First-principles data

- fluorine-terminated m-HfO2(-111) with a F surface density of 18.3 nm⁻², top Hf atom (originally bonded to already come out onto the surface, 6.3 Å from its site, and has 6 F) carrying 2 Cl (the surface has 2 F fewer), reconstructed surface, 1.31 nm² cell: r2SCAN+rVV10 (remark: the surface has many rebuilt forms, and lower ones may exist; the surface is metastable, as it has a lower form) Bader partial charge on the hafnium atom 2.69 e, total ligand charge by Bader partitioning -1.23 e, outward displacement of the Hf atom 0.01 Å, length of the shortest bond between Hf and a surface atom 2.17 Å, number of remaining Hf–surface bonds 3